First-principles data

We ran DFT-r2SCAN on cubic Ta<sub>4</sub>Os<sub>2</sub>C (Fd-3m) and found that its volume is 15.2 Å³ per atom. When a (110)-oriented surface of orthorhombic ScTi<sub>7</sub>O<sub>12</sub> (Pca2<sub>1</sub>) is calculated with DFT-r2SCAN, the surface energy is 1.10 J/m².